DFT results

* LaCuGe2(001) (#63), 8.4 Å film: PBEsol density of states within about 0.2 eV of the Fermi level 0.514 states/eV per atom
* Mg3Hf2 (R-3m), (11-20) surface, 6.3 Å film: PBEsol density of states within about 0.2 eV of the Fermi level 0.752 states/eV per atom
* LaRhSn2(001) (#63), 4.6 Å film: HSE06 density of states within about 0.2 eV of the Fermi level 0.650 states/eV per atom
* Ti5Ru6As(001) (#71), 12.9 Å film: r2SCAN+D3(BJ) density of states within about 0.2 eV of the Fermi level 0.591 states/eV per atom